Calculations on Ru(CH$_{3}$C(CH)CHC(CH$_{2}$)CH$_{3}$)(ads) on Ru(10$\bar{1}$5) with rev-vdW-DF2 yield a q$_{Bader}$(ads) of -0.52 e, a work function change upon adsorption at one adsorbate per 1.35 nm² of -0.54 eV and a harmonic ν$_{max}$ of the adsorbate of 3043 cm⁻¹.
With rev-vdW-DF2, we obtain for H2 adsorbed on Mo(110) precovered with 1.7 (CH3)3CN per nm² (1.75 nm² cell) a q$_{Bader}$(ads) of -0.17 e, a work-function difference between the surface with and without the adsorbate of -0.06 eV and a harmonic ν$_{max}$ of the adsorbate of 2488 cm⁻¹.